Calculated properties

hydrogen transfer from adsorbed CH3CH to the N-terminated ε-TaN(10-11) surface to form adsorbed CH2CH
functional: RPBE//rev-vdW-DF2
remark: not checked against measurements
ΔEr (each adsorbed species calculated separately): -0.38 eV

[Ni(H2O)6]²⁺ + C5H10NO2S⁻ = [Ni(C5H10NO2S)(H2O)3]⁺ + 3 H2O (aqueous), ligand, in any protonation state: L-methioninate
functional: PBE0-D3(BJ)/SMD//B3LYP-D4 with 12 explicit outer waters
remark: the same calculation in ωB97M-V/SMD missed its lab check; the method's mean absolute error on like measurements is 2.2 log units
log10 of the stability constant at 25 °C: 12.5